Simulation summary

When Dy on Mg's site in T2-MgAl2C2 (P-3m1) (in the growth that favours it most) is calculated with r2SCAN with HSE06 band edges (remark: further charges may be stable), the formation energy with the Fermi level at midgap is 0.64 eV.
When strontium substituting for silver (Sr_Ag) in Ag2 Cd1 Ge1 Se2 Te2 (C2, No. 5) (under the most favorable growth conditions for the defect) is calculated with r2SCAN+rVV10 with HSE06 band edges, the formation energy with the Fermi level at midgap is 1.41 eV.